Computed values

## single cobalt adatom on Ta(110) whose surface layer is a quarter Ag
transition-state theory on r2SCAN+rVV10 results
remark: not checked against measurements; functionals disagree on its spin; the added element's arrangement is assumed
single-path hopping rate in the most favorable direction at 25 °C: 0.40 s⁻¹
single-path hopping rate in the most favorable direction at 100 °C: 150 s⁻¹
single-path hopping rate in the most favorable direction at 250 °C: 130000 s⁻¹
single-path hopping rate in the most favorable direction at 400 °C: 5.8e+06 s⁻¹

## amorphous In-Ga oxide (In:Ga = 1:2), Ga atom (with a share of the trapped electrons; neighbours O at 1.87, 1.89, 1.96 and 1.98 Å; nearest metal In at 2.71 Å; 1.7 Å from the defect) at an O vacancy (charge 0; the missing O was bonded to 1 In and 2 Ga; nearest metals Ga at 1.7 Å, In at 1.8 Å, Ga at 2.4 Å, Ga at 3.4 Å and Ga at 3.4 Å)
LAK ΔSCF on r2SCAN geometries results
remark: not checked against measurements; a learned potential made the glass; it may ionize in a larger cell
gallium 2p core-level binding energy minus its mean value in the film without defects: -1.15 eV